Simulation summary

* trigonal WMo2Se2Te4 (P3m1, No. 156), +2% biaxial strain in the (0001) plane: LDA strain energy 10.01 meV per atom, mean in-plane stress σ∥ (positive = tensile) 3.456 GPa
* orthorhombic BaCaPbBi (Pmmm, No. 47): PET-OMAD-S (machine-learned potential) formation energy -0.65 eV per atom